A (110) slab of Ni2PtCo2 in No. 139 (thickness t = 5.5 Å) was studied in r2SCAN, where its mean NN distance equals 2.430 Å, its film thickness measured between the outermost atomic centers equals 3.885 Å and its minimum nearest-neighbour distance equals 2.387 Å.
Within PBEsol, a neutral nitrogen monovacancy (site 1 of 3) in Zr7C2N5 in No. 12 (relative to the pure elements, supercell of 42 atoms) is found to have a defect formation enthalpy ΔHf of 3.28 eV.